## tetragonal Sn2Co4Fe3Mn5Si2 in #121
GGA-PBEsol results
mean atomic volume: 11.7 A^3/atom

## monoclinic BiCaO3(010) surface in #14, 6.0 Å film
r²SCAN+D3(BJ) results
E_vac − E_CBM: 4.35 eV